At the r²SCAN+rVV10 shifted to the HSE06 gap level, SrSiAs2 (C2/c) shows a calculated onset above band gap of 0.54 eV, an onset of direct absorption at 10 per μm of 2.62 eV, a direct absorption at 589 nm of 1.5 per μm and an efficiency of an ideal solar cell 0.5 μm thick by direct absorption of 17.2 %. At the r²SCAN shifted to the HSE06 gap level, Hg2ZnS3 (P3m1) shows a calculated onset above band gap of 0.03 eV, an onset of direct absorption at 10 per μm of 2.27 eV, a direct absorption at 589 nm of 8.6 per μm and an efficiency of an ideal solar cell 0.5 μm thick by direct absorption of 29.9 %. At the r²SCAN+rVV10 shifted to the HSE06 gap level, Ta3SBr7 (Cm) shows a calculated onset above band gap of 0.02 eV, an onset of direct absorption at 10 per μm of 1.71 eV, a direct absorption at 589 nm of 0.72 per μm and an efficiency of an ideal solar cell 0.5 μm thick by direct absorption of 23.1 %. At the r²SCAN shifted to the HSE06 gap level, Sr3AtO7 (Cm) shows a calculated onset above band gap of 0.56 eV, an onset of direct absorption at 10 per μm of 3.23 eV, a direct absorption at 589 nm of 0.00 per μm and an efficiency of an ideal solar cell 0.5 μm thick by direct absorption of 7.8 %. At the r²SCAN+rVV10 shifted to the HSE06 gap level, Sr2ZnSbN (P21/m) shows a calculated onset above band gap of 0.89 eV, an onset of direct absorption at 10 per μm of 2.46 eV, a direct absorption at 589 nm of 2.0 per μm and an efficiency of an ideal solar cell 0.5 μm thick by direct absorption of 11.9 %. According to r²SCAN+rVV10 shifted to the HSE06 gap, Ag(HF2)2 (Fddd) has a calculated onset above band gap of 0.04 eV, an onset of direct absorption at 10 per μm of 3.21 eV, a direct absorption at 589 nm of 0.00 per μm and an efficiency of an ideal solar cell 0.5 μm thick by direct absorption of 3.0 %. At the r²SCAN+U shifted to the HSE06 gap level, CrMoO4 (C2/c) shows a calculated onset above band gap of 0.24 eV, an onset of direct absorption at 10 per μm of 2.42 eV, a direct absorption at 589 nm of 0.00 per μm and an efficiency of an ideal solar cell 0.5 μm thick by direct absorption of 16.0 %. According to r²SCAN+rVV10 shifted to the HSE06 gap, Cs2Ag2ThSe4 (C2/m) has a calculated onset above band gap of 0.54 eV, an onset of direct absorption at 10 per μm of 3.37 eV, a direct absorption at 589 nm of 0.023 per μm and an efficiency of an ideal solar cell 0.5 μm thick by direct absorption of 9.7 %.